{"compound": "Al₅Cu₂PtNi₂(011̄2)", "space_group": "P3m1", "method": "r2SCAN", "E_ad of H using r²SCAN [eV]": -0.44, "DFT-r2SCAN CH₃ adsorption energy [eV]": 0.49, "r²SCAN adsorption energy difference ΔE_H − ΔE_CH₃ [eV]": -0.93}
{"compound": "Ti₃Sc₂CN₄(010)", "space_group": "Cmcm", "system": "slab: large", "method": "r2SCAN", "E_ad of H using r²SCAN [eV]": 0.39}
{"compound": "InAg₃K₂", "space_group": "Pmma", "method": "r2SCAN", "E_ad of H using r²SCAN [eV]": -0.26, "DFT-r2SCAN CO adsorption energy [eV]": -0.42, "r²SCAN adsorption energy difference ΔE_H − ΔE_CO [eV]": 0.15}
{"compound": "MoGaO₂(100)", "space_group": "P2/c", "method": "r2SCAN", "E_ad of H using r²SCAN [eV]": 1.31}